First-principles data

Q: What does r²SCAN+D3(BJ) give for the (11-20) face of SnY$_2$C (R-3m, no. 166) (7.2 Å film)?
A: The γ$_{surf}$ is 1.4 J/m^2.

Task: estimate the OFR2 result for a neutral Ca vacancy in CaNbPd6 (P4/mmm) (32-atom cell) (remark: doubtful).
Answer: DOS within ~0.4 eV of E$_F$ 0.620 states/eV per atom

Task: estimate the PET-OMat-S (machine-learned potential) result for the (0001) surface of Cs2TaBr6 (P-3m1) (12.5 Å film).
Answer: γ$_{surf}$ 0.0 J/m^2

Q: What does hybrid DFT (HSE06) give for Cd3Zn3Te3SSe2 (Cm)?
A: The average volume per atom is 28 Å³ per atom.

Task: estimate the r²SCAN+rVV10 result for the (110) surface of VRh (P4/mmm) (3.8 Å film).
Answer: DOS within ~0.2 eV of E$_F$ 1.326 states/eV per atom

Task: estimate the DFT-PBEsol result for GaPt$_2$Ti$_2$Sb (I-42d, no. 122).
Answer: average volume per atom 18 Å³ per atom

Task: estimate the mBEEF result for the (101) face of In$_2$CuPd$_3$ (P4/mmm, no. 123) (9.2 Å film).
Answer: workfunction 4.3 eV

Task: estimate the DFT-PBEsol result for a neutral potassium monovacancy in K2ZnTe2 (C2/c) (30-atom cell, from the pure elements).
Answer: defect formation energy 2.8 eV

Q: What does hybrid DFT (HSE06) give for the (100) face of Au$_3$V (P4/nmm, no. 129) (6.2 Å film)?
A: The calculated electronic band gap is 0.0 eV.

Q: What does DFT (r2SCAN) give for the (101) surface of Ruddlesden-Popper Sr3Fe2O6 (I4/mmm) (3.7 Å film) (remark: not the ground state)?
A: The maximum spin magnetic moment on a single atom is 3.752 μB.

Q: What does optPBE-vdW give for Ga$_4$CoBa (Pmma, no. 51)?
A: The DOS within ~0.4 eV of E$_F$ is 0.492 states/eV per atom.

Q: What does PBEsol+D3 give for La$_4$SiGeBr$_4$ (P2/m, no. 10)?
A: The average volume per atom is 31 Å³ per atom.

Task: estimate the DFT (r2SCAN) result for AlPdAg$_5$ (P1, no. 1).
Answer: formation energy -0.1 eV atom⁻¹

Task: estimate the DFT (r2SCAN) result for Zn$_{\mathrm{Sn}}$ (site 3 of 3) in BiSn$_5$Mg$_6$ (C2/m, no. 12) (1 in 10).
Answer: DOS within ~0.4 eV of E$_F$ 0.357 states/eV per atom

Task: estimate the DFT (r2SCAN) result for Zn$_{\mathrm{Cu}}$ in CuY$_2$Ca (P4/mmm, no. 123) (1 in 8).
Answer: substitution energy -0.3 eV

Task: estimate the PET-OMat-S (machine-learned potential) result for Mn2Fe5 (P-1).
Answer: Voigt–Reuss–Hill shear modulus 79.36 GPa, Young's modulus E in the Hill approximation 207.8 GPa, isotropic Poisson ratio (VRH) 0.309, v$_L$ (polycrystal) 5.909 km/s, speed of sound (shear waves, polycrystal) 3.105 km/s and Debye temperature Θ$_D$ from the average sound velocity 461.9 K